Relaxed structures from a DFT study of Be on Ga's site at the perfect screw dislocation in GaAs (F-43m)

They can include metastable forms and reference structures, such as a clean host or a free molecule. Learned potentials proposed many of the starting structures, and made any amorphous part.

The defect in the dipole's cell (As288BeGa287, charge -1), relaxed in r2SCAN:
576
Lattice="21.2493 -19.6576 2.0034 20.655 19.6576 -2.0062 0 0 16.0337" pbc="T T T"
Ga 30.107 10.23 -0.973
As 27.776 9.464 -0.756
Ga 13.84 6.898 -0.676
As 13.843 9.349 -0.747
As 25.467 6.18 -0.563
Ga 16.153 10.197 -0.601
Ga 23.123 10.262 -0.567
As 16.145 12.651 -0.573
Ga 25.427 13.558 -0.593
As 18.511 6.127 -0.503
Ga 20.822 6.967 -0.486
As 20.81 9.422 -0.528
As 23.112 12.719 -0.507
Ga 18.454 13.481 -0.473
Ga 18.542 3.675 -0.359
As 18.419 15.933 -0.341
Ga 20.72 16.781 -0.301
Ga 40.715 0.394 0.023
As 20.655 19.231 -0.034
Ga 5.784 0.483 0.112
Ga 30.003 0.546 0.292
As 25.71 -3.656 0.385
Ga 14.122 -2.953 0.381
As 5.685 2.923 0.384
Ga 35.975 3.598 0.426
Ga 28.032 -2.814 0.465
As 33.679 2.705 0.594
Ga 8.001 3.698 0.619
As 11.852 -3.881 0.692
As 8.008 6.164 0.733
As 30.407 -6.942 0.836
Ga 11.81 -6.298 0.772
Ga 31.291 6.949 0.903
As 10.336 9.405 0.983
As 31.292 9.409 0.981
As 9.459 -6.971 1.118
Ga 10.329 6.945 1.062
Ga 32.72 -6.138 1.192
As 28.943 6.251 1.216
Ga 12.668 10.181 1.21
As 32.707 -3.656 1.286
As 12.727 2.787 1.33
Ga 28.958 3.827 1.293
Ga 26.616 10.279 1.292
As 15.017 6.095 1.375
Ga 24.304 6.998 1.45
As 17.321 9.387 1.423
As 24.296 9.454 1.421
As 26.615 12.741 1.363
Ga 14.985 13.456 1.427
Ga 35.058 -2.944 1.527
Ga 7.036 -2.767 1.528
Ga 15.031 3.638 1.521
As 21.992 6.157 1.526
Ga 17.332 6.931 1.476
Ga 19.635 10.222 1.476
As 19.622 12.675 1.525
Ga 21.93 13.516 1.522
As 4.735 -3.64 1.584
As 26.667 2.904 1.579
As 10.71 -0.566 1.66
As 19.712 2.854 1.683
Ga 22.016 3.701 1.668
As 21.889 15.968 1.676
As 34.888 -0.497 1.892
Ga 12.944 0.372 1.917
Ga 26.613 0.434 1.899
As 17.504 -0.451 2.024
As 24.343 -0.397 1.983
Ga 2.276 0.436 2.003
Ga 19.798 0.406 1.971
Ga 37.21 0.362 1.996
As 6.954 -0.332 2.095
As 20.002 -16.811 2.292
Ga 22.302 -15.956 2.307
As 22.201 -3.691 2.287
Ga 17.571 -2.902 2.275
Ga 24.505 -2.838 2.323
As 22.281 -13.5 2.444
As 19.922 -6.988 2.442
Ga 22.233 -6.144 2.445
As 15.27 -3.751 2.403
As 37.165 2.808 2.384
Ga 4.529 3.731 2.406
Ga 17.622 -12.748 2.491
Ga 24.592 -12.662 2.517
As 17.618 -10.288 2.542
As 24.592 -10.203 2.546
Ga 19.931 -9.445 2.491
Ga 15.279 -6.205 2.539
As 15.308 -13.591 2.59
As 26.913 -6.904 2.605
As 29.275 -3.627 2.611
Ga 10.609 -2.913 2.612
Ga 26.907 -9.359 2.678
As 9.174 3.014 2.721
Ga 32.487 3.622 2.73
Ga 12.966 -9.478 2.759
As 12.969 -7.027 2.773
Ga 29.247 -6.096 2.783
As 32.479 6.093 2.832
Ga 30.037 0.599 2.896
Ga 30.113 10.246 3.038
Ga 9.073 0.609 3.067
As 11.523 6.112 3.136
As 33.921 -7.028 3.198
Ga 8.287 -6.101 3.188
As 30.135 3.005 3.25
Ga 11.523 3.645 3.229
Ga 13.841 6.923 3.337
Ga 27.784 7.007 3.275
As 13.832 9.383 3.269
As 27.784 9.464 3.269
As 8.312 -3.63 3.361
Ga 31.581 -2.917 3.353
As 25.469 6.187 3.448
Ga 16.152 10.197 3.414
Ga 23.12 10.254 3.442
Ga 25.423 13.549 3.408
As 18.502 6.119 3.505
Ga 20.816 6.96 3.52
As 20.806 9.415 3.479
As 16.142 12.65 3.45
As 23.11 12.71 3.5
Ga 18.453 13.485 3.539
As 36.216 -3.75 3.554
Ga 3.534 -2.835 3.647
As 16.218 2.814 3.586
Ga 25.493 3.731 3.566
Ga 38.516 -2.911 3.692
As 23.188 2.888 3.69
Ga 18.53 3.663 3.651
As 18.42 15.939 3.687
Ga 20.719 16.789 3.718
As 38.451 -0.457 3.944
As 27.917 -0.335 3.879
As 3.382 -0.395 3.99
As 20.962 -0.422 3.999
Ga 16.265 0.375 3.967
Ga 23.242 0.439 3.97
Ga 33.906 0.355 4.044
Ga 40.741 0.398 3.999
As 20.631 19.238 3.994
As 13.936 -0.48 4.069
Ga 5.649 0.439 4.076
As 23.477 -16.772 4.287
Ga 18.819 -16.004 4.327
As 18.74 -3.725 4.293
Ga 21.041 -2.872 4.263
As 31.67 -0.573 4.312
Ga 18.762 -6.18 4.44
As 25.696 -3.639 4.392
Ga 14.077 -2.925 4.388
Ga 28.003 -2.771 4.449
As 5.707 2.908 4.394
As 18.798 -13.545 4.474
As 25.76 -13.473 4.527
Ga 21.109 -12.699 4.457
As 21.104 -10.241 4.498
Ga 23.419 -9.399 4.534
As 16.453 -7.022 4.528
As 23.412 -6.941 4.475
Ga 35.984 3.626 4.453
Ga 14.146 -12.768 4.64
Ga 16.456 -9.478 4.564
Ga 25.729 -6.098 4.564
As 33.682 2.774 4.639
Ga 28.073 -12.652 4.698
As 14.145 -10.313 4.712
As 28.076 -10.2 4.705
As 11.743 -3.662 4.678
Ga 7.995 3.835 4.679
Ga 11.758 -6.147 4.773
As 7.987 6.257 4.757
Ga 30.404 -9.419 4.936
As 30.414 -6.966 4.853
Ga 31.286 6.932 4.903
As 10.34 9.416 4.994
As 31.289 9.395 4.983
As 9.451 -6.947 5.135
Ga 10.333 6.96 5.07
Ga 32.77 -6.297 5.201
As 28.964 6.158 5.236
As 32.809 -3.883 5.282
Ga 12.667 10.19 5.256
Ga 26.604 10.288 5.298
As 12.72 2.737 5.369
Ga 28.964 3.69 5.351
As 15.012 6.077 5.381
As 17.32 9.383 5.435
As 24.292 9.449 5.43
As 26.599 12.74 5.375
Ga 7.054 -2.811 5.502
Ga 15.028 3.613 5.538
As 21.987 6.158 5.534
Ga 17.327 6.925 5.486
Ga 24.299 6.992 5.46
Ga 19.636 10.22 5.484
As 19.626 12.676 5.533
Ga 14.984 13.452 5.459
Ga 21.936 13.52 5.529
As 4.739 -3.655 5.584
Ga 35.082 -2.962 5.591
As 26.646 2.92 5.588
Ga 9.037 0.557 5.674
As 19.711 2.853 5.687
Ga 22.016 3.704 5.671
As 21.902 15.975 5.685
As 35.14 -0.511 5.931
Ga 19.781 0.403 5.947
Ga 26.75 0.479 5.863
As 17.498 -0.459 5.971
As 6.829 -0.389 6.026
As 24.442 -0.38 5.988
Ga 2.27 0.437 6.05
Ga 37.381 0.369 6.017
Ga 12.85 0.332 6.132
As 20.004 -16.811 6.295
Ga 22.304 -15.962 6.31
As 22.213 -3.681 6.304
Ga 17.562 -2.907 6.268
Ga 24.52 -2.824 6.344
As 15.262 -3.76 6.383
As 37.194 2.807 6.388
Ga 4.526 3.73 6.389
As 22.284 -13.505 6.45
Ga 17.628 -12.737 6.503
Ga 24.595 -12.663 6.526
Ga 19.936 -9.438 6.503
As 19.928 -6.981 6.455
Ga 15.276 -6.214 6.533
Ga 22.241 -6.137 6.457
As 15.315 -13.571 6.611
As 17.623 -10.278 6.556
As 24.589 -10.208 6.554
As 26.903 -6.927 6.608
As 29.232 -3.653 6.592
Ga 12.961 -9.485 6.732
Ga 26.908 -9.384 6.681
As 12.959 -7.028 6.719
As 9.169 2.871 6.653
Ga 29.226 -6.109 6.785
Ga 10.607 -3.014 6.825
Ga 32.439 3.633 6.782
As 32.461 6.1 6.85
As 31.654 -0.595 6.908
Ga 30.108 10.229 7.044
As 10.695 -0.588 7.082
As 11.508 6.106 7.14
Ga 8.267 -6.109 7.209
Ga 31.576 -3.021 7.176
Ga 11.478 3.644 7.205
Ga 27.776 7.016 7.249
As 33.915 -7.018 7.274
As 30.128 2.864 7.335
Ga 13.84 6.897 7.343
As 13.843 9.349 7.276
As 27.777 9.464 7.261
As 8.269 -3.651 7.401
Ga 16.153 10.196 7.428
Ga 23.123 10.262 7.45
Ga 25.427 13.558 7.424
As 18.511 6.127 7.515
As 25.468 6.18 7.454
Ga 20.822 6.967 7.531
As 20.81 9.422 7.489
As 16.143 12.649 7.474
As 23.112 12.718 7.511
Ga 18.454 13.481 7.547
As 36.209 -3.757 7.622
As 16.242 2.819 7.602
Ga 25.487 3.724 7.602
Ga 38.508 -2.915 7.725
Ga 3.551 -2.827 7.652
As 23.179 2.888 7.696
Ga 18.542 3.675 7.658
As 18.419 15.931 7.707
Ga 20.718 16.781 7.728
Ga 33.812 0.312 7.864
Ga 23.233 0.437 7.943
As 38.446 -0.465 8.022
As 3.481 -0.382 8.005
As 20.935 -0.418 7.991
As 27.792 -0.394 7.966
Ga 16.428 0.383 7.971
Ga 40.724 0.397 8.043
As 20.655 19.231 7.989
As 14.186 -0.503 8.057
Ga 5.783 0.483 8.129
As 23.47 -16.769 8.3
Ga 18.835 -15.993 8.337
As 18.723 -3.719 8.298
Ga 21.026 -2.867 8.267
Ga 30.003 0.548 8.326
Ga 18.752 -6.175 8.448
As 25.708 -3.656 8.407
Ga 14.121 -2.953 8.398
As 5.685 2.924 8.402
Ga 35.98 3.601 8.45
As 18.807 -13.539 8.481
As 25.762 -13.471 8.539
Ga 21.116 -12.697 8.463
As 21.107 -10.242 8.506
Ga 23.421 -9.401 8.544
As 16.44 -7.015 8.538
As 23.413 -6.946 8.485
Ga 28.03 -2.815 8.5
Ga 16.446 -9.473 8.574
Ga 25.729 -6.109 8.574
As 33.675 2.725 8.62
Ga 8.001 3.699 8.636
Ga 14.132 -12.752 8.653
Ga 28.07 -12.628 8.743
As 14.125 -10.286 8.721
As 28.077 -10.18 8.731
As 11.852 -3.882 8.709
As 8.009 6.165 8.75
Ga 11.81 -6.298 8.789
Ga 30.411 -9.404 8.949
As 30.408 -6.942 8.858
Ga 31.291 6.947 8.923
As 10.338 9.407 9.001
As 31.293 9.408 8.999
As 9.46 -6.972 9.135
Ga 10.329 6.948 9.08
Ga 32.72 -6.139 9.227
As 28.943 6.25 9.233
Ga 12.668 10.192 9.231
As 32.71 -3.658 9.323
As 12.727 2.787 9.348
Ga 28.957 3.827 9.31
Ga 26.616 10.279 9.309
As 15.017 6.095 9.393
As 17.322 9.384 9.446
As 24.296 9.454 9.438
As 26.615 12.741 9.38
Ga 7.036 -2.768 9.545
Ga 15.031 3.638 9.539
As 21.992 6.156 9.543
Ga 17.332 6.93 9.495
Ga 24.305 6.998 9.466
Ga 19.635 10.223 9.494
As 19.62 12.675 9.546
Ga 14.975 13.512 9.461
Ga 21.928 13.515 9.54
As 4.735 -3.64 9.602
As 26.666 2.904 9.596
Ga 35.055 -2.948 9.659
As 10.711 -0.567 9.676
As 19.712 2.853 9.699
Ga 22.016 3.701 9.684
As 21.892 15.967 9.699
As 34.886 -0.495 9.931
Ga 12.944 0.372 9.934
Ga 26.614 0.434 9.916
As 17.504 -0.451 10.041
As 24.343 -0.397 10
Ga 2.275 0.436 10.022
Ga 19.798 0.405 9.987
Ga 37.209 0.362 10.031
As 6.954 -0.332 10.113
As 20.004 -16.809 10.31
Ga 22.305 -15.954 10.325
As 22.199 -3.691 10.304
Ga 17.571 -2.902 10.291
Ga 24.503 -2.838 10.343
As 15.269 -3.751 10.42
As 37.165 2.808 10.406
Ga 4.53 3.732 10.424
As 22.282 -13.499 10.462
Ga 17.623 -12.747 10.509
Ga 24.593 -12.66 10.534
Ga 19.932 -9.445 10.509
As 19.922 -6.988 10.459
Ga 22.232 -6.144 10.462
As 15.308 -13.588 10.608
As 17.618 -10.287 10.56
As 24.593 -10.202 10.564
As 26.915 -6.902 10.623
Ga 15.279 -6.205 10.556
As 29.296 -3.624 10.637
Ga 10.609 -2.913 10.628
Ga 26.908 -9.357 10.697
As 9.174 3.015 10.738
Ga 12.966 -9.479 10.776
As 12.969 -7.028 10.79
Ga 29.248 -6.09 10.806
Ga 32.487 3.618 10.765
Ga 30.039 0.599 10.93
As 32.479 6.09 10.854
Ga 9.073 0.61 11.083
Ga 30.113 10.245 11.055
As 33.923 -7.02 11.226
Ga 8.288 -6.101 11.204
Ga 11.523 3.646 11.246
As 11.523 6.113 11.153
As 30.132 3.006 11.268
Ga 27.784 7.008 11.292
As 13.832 9.386 11.286
As 27.784 9.464 11.286
As 8.313 -3.63 11.378
Ga 31.616 -2.941 11.428
Ga 13.841 6.927 11.354
Ga 16.15 10.207 11.431
Ga 25.423 13.548 11.425
As 18.504 6.116 11.522
As 25.469 6.187 11.465
Ga 20.816 6.96 11.537
As 20.807 9.415 11.496
Ga 23.12 10.254 11.458
As 16.135 12.656 11.468
As 23.11 12.709 11.516
As 16.219 2.813 11.603
Ga 25.493 3.731 11.583
Ga 18.443 13.492 11.556
As 36.141 -3.712 11.72
Ga 38.456 -2.924 11.725
Ga 3.536 -2.835 11.666
As 23.188 2.889 11.707
Ga 18.53 3.661 11.668
As 18.411 15.943 11.703
Ga 20.709 16.787 11.735
As 27.915 -0.34 11.896
As 38.443 -0.464 11.974
As 3.382 -0.395 12.008
As 20.962 -0.422 12.016
Ga 16.265 0.374 11.984
Ga 23.241 0.439 11.986
Ga 40.729 0.394 12.02
As 20.629 19.237 12.011
As 13.936 -0.48 12.086
Ga 33.931 0.325 12.116
Ga 5.649 0.44 12.093
As 23.477 -16.772 12.305
Ga 18.819 -16.004 12.347
As 18.738 -3.726 12.31
Ga 21.039 -2.872 12.28
As 31.673 -0.573 12.338
As 25.698 -3.639 12.408
Ga 14.077 -2.925 12.405
As 5.707 2.909 12.411
As 18.798 -13.545 12.492
As 25.761 -13.471 12.545
Ga 21.109 -12.699 12.475
As 21.104 -10.241 12.515
As 16.452 -7.022 12.545
As 23.411 -6.941 12.491
Ga 18.761 -6.18 12.457
Ga 28.009 -2.778 12.467
Ga 35.981 3.625 12.478
Ga 16.456 -9.478 12.581
Ga 23.419 -9.399 12.551
Ga 25.728 -6.098 12.581
Ga 14.145 -12.768 12.659
Ga 28.075 -12.647 12.715
As 14.145 -10.313 12.729
As 28.081 -10.194 12.722
As 11.743 -3.662 12.695
As 33.686 2.759 12.665
Ga 7.995 3.837 12.696
Ga 11.758 -6.147 12.79
As 7.987 6.258 12.773
As 30.427 -6.952 12.869
Ga 31.287 6.932 12.923
Ga 30.409 -9.405 12.952
As 10.341 9.42 13.009
As 31.289 9.396 13.001
Ga 10.333 6.964 13.086
As 9.451 -6.947 13.152
Ga 32.773 -6.232 13.217
As 32.958 -3.832 13.304
As 28.964 6.159 13.254
Ga 12.667 10.203 13.269
Ga 26.604 10.288 13.315
As 12.72 2.737 13.386
Ga 28.963 3.691 13.37
As 15.012 6.077 13.396
As 17.321 9.381 13.446
As 24.292 9.449 13.447
As 26.599 12.741 13.391
Ga 7.056 -2.81 13.518
Ga 17.328 6.924 13.502
Ga 24.299 6.992 13.477
Ga 19.635 10.222 13.499
As 19.625 12.677 13.546
Ga 14.975 13.512 13.461
Ga 21.935 13.519 13.544
As 4.742 -3.656 13.601
Be 35.082 -2.968 13.612
As 26.645 2.921 13.605
Ga 15.029 3.614 13.554
As 21.987 6.158 13.551
Ga 9.038 0.557 13.69
As 19.711 2.853 13.704
Ga 22.015 3.704 13.688
As 21.905 15.975 13.696
As 35.143 -0.671 13.944
Ga 26.749 0.479 13.878
As 17.498 -0.459 13.988
As 6.83 -0.389 14.042
As 24.441 -0.38 14.005
Ga 37.32 0.342 14.035
Ga 19.781 0.403 13.964
Ga 12.85 0.332 14.149
Ga 2.267 0.436 14.067
As 20.001 -16.814 14.314
Ga 22.301 -15.963 14.328
As 22.213 -3.681 14.32
Ga 17.561 -2.907 14.286
As 15.262 -3.76 14.4
Ga 24.519 -2.824 14.358
As 37.185 2.789 14.406
Ga 4.525 3.729 14.405
As 22.284 -13.506 14.468
Ga 17.627 -12.738 14.522
Ga 24.594 -12.663 14.543
Ga 19.935 -9.438 14.521
As 19.928 -6.981 14.472
Ga 22.24 -6.137 14.474
As 15.315 -13.572 14.629
As 17.623 -10.279 14.574
As 24.589 -10.208 14.57
As 26.902 -6.927 14.623
Ga 15.276 -6.214 14.55
As 29.246 -3.651 14.6
Ga 12.961 -9.484 14.749
Ga 26.908 -9.383 14.697
As 12.959 -7.028 14.736
As 9.169 2.872 14.67
Ga 29.225 -6.105 14.793
Ga 10.608 -3.014 14.842
Ga 32.447 3.629 14.798
As 31.654 -0.598 14.918
As 32.462 6.098 14.867
Ga 31.61 -3.033 15.139
As 10.695 -0.588 15.099
Ga 8.267 -6.108 15.225
Ga 11.478 3.645 15.221
As 11.508 6.107 15.155
As 33.919 -7.009 15.278
Ga 27.776 7.016 15.266
As 8.27 -3.651 15.418
As 30.131 2.867 15.352
As 36.145 -3.701 15.491
As 16.242 2.819 15.619
Ga 25.487 3.724 15.619
Ga 38.451 -2.925 15.725
Ga 3.552 -2.827 15.666
As 23.179 2.888 15.713
Ga 33.847 0.287 15.822
As 38.44 -0.469 16.028
As 3.481 -0.382 16.02
As 20.935 -0.418 16.009
As 27.789 -0.392 15.981
Ga 16.428 0.383 15.988
Ga 23.232 0.437 15.959
As 14.187 -0.502 16.074
As 23.469 -16.769 16.317
As 18.724 -3.719 16.315
Ga 21.027 -2.867 16.283
Ga 18.823 -16.003 16.354
As 18.804 -13.546 16.498
Ga 21.112 -12.701 16.48
As 21.106 -10.244 16.522
As 23.412 -6.947 16.501
Ga 18.752 -6.175 16.464
As 25.762 -13.472 16.556
Ga 16.446 -9.473 16.591
Ga 23.419 -9.403 16.56
As 16.44 -7.014 16.555
Ga 25.728 -6.11 16.588
Ga 14.131 -12.751 16.671
As 14.125 -10.286 16.738
As 28.077 -10.18 16.747
Ga 28.07 -12.629 16.759
Ga 30.411 -9.404 16.963
